Computed values

Crystal, Symmetry, Case, Theory, Remark, Work function [eV]
AsSeCl, P63mc, "2D form, 5 ML", HISS, "doubtful: the k-mesh, or the interpolation on it, may be too coarse", 7.9
(010) Sn2SiGe2 surface, C2/m, d_slab = 3.8 Å, WC, -, 4.5